Computed values

Task: estimate the r2SCAN result for Rh (Fm-3m) (tensile axis [100], superimposed isotropic tension held at 2 GPa, remaining stresses relaxed, with the hydrostatically expanded crystal as the stress and strain reference) (remark: run without spin, though a magnetic state lies lower at the highest stress; past the first instability in r2SCAN).
Answer: separation of the neighboring rhodium atoms pulled apart most under tensile loading to 12.5% strain 2.830 Å, separation of the neighboring rhodium atoms pulled apart most under tensile loading to 15% strain 2.859 Å, separation of the neighboring rhodium atoms pulled apart most under tensile loading to 17.5% strain 2.888 Å, separation of the neighboring rhodium atoms pulled apart most under tensile loading to 20% strain 2.919 Å, separation of the neighboring rhodium atoms pulled apart most under tensile loading to 22.5% strain 2.952 Å and separation of the neighboring rhodium atoms pulled apart most under tensile loading to 25% strain 2.985 Å